{"formula": "Cu2MnSnSe3S", "sg": "Cm", "xc": "r²SCAN", "largest sphere-integrated spin magnetisation [μ_B]": 4.17}
{"formula": "Ca2Co3O8", "sg": "P63mc", "xc": "r²SCAN+U", "⟨μ_spin(Co)⟩ including induced moments [μ_B]": 1}
{"formula": "SrRhBi2", "sg": "Cmcm", "xc": "r²SCAN+rVV10", "formation energy from the elements [eV atom⁻¹]": -0.56}
{"formula": "Pd2HfIn", "sg": "P4/mmm", "xc": "r²SCAN", "NN Pd–Hf separation [Å]": 2.79, "NN Pd–In separation [Å]": 2.95}